Computed values

Crystal; Symmetry; Case; Theory; Remark; Result
In4AsP2Te; Cmmm; -; r²SCAN+SOC; -; enthalpy of formation -0.15 eV atom⁻¹
Ba3CoO6; C2/m; cell parameters taken from Ba3IrO6; r²SCAN; without LO-TO splitting; highest-frequency Γ mode without LO–TO splitting 616 1/cm